Calculations on the 119Sn Mössbauer spectrum of MgIn8Sn2 (P4/mmm) with r2SCAN yield a Sn Mössbauer isomer shift with respect to CaSnO3 or SnO2 of 2.86 mm/s, a quadrupole splitting ΔEQ of Sn of 0.30 mm/s, a principal EFG component Vzz at the Sn site of -3.60 ×10²¹ V/m² and a Sn-site field-gradient asymmetry parameter of 0.00.